DFT results

GFN1-xTB (tight binding) gives cubic Si8Ge7C in F-43m an average DOS within approximately ±0.4 eV of the Fermi level of 0.178 states/eV per atom. PBE gives rhombohedral CoNiSi4 in R-3m (-1.6% axial strain in the [0001] direction) an average DOS within approximately ±0.4 eV of the Fermi level of 0.216 states/eV per atom, a strain energy of 2.933 meV/atom and an applied uniaxial stress (σ > 0 for tension) of -4.457 GPa. LDA gives trigonal Nb2ZrN3 in P-3m1 an average DOS within approximately ±0.4 eV of the Fermi level of 0.302 states/eV per atom. LDA gives Ca6CoPdTi2O12 in R32 (remark: doubtful: a missing or small moment may come from starting with too little spin, or none) an average DOS within approximately ±0.4 eV of the Fermi level of 0.406 states/eV per atom, a near-EF spin polarization of -32.62 % and a maximum atom-resolved spin moment of 2.528 μ_B.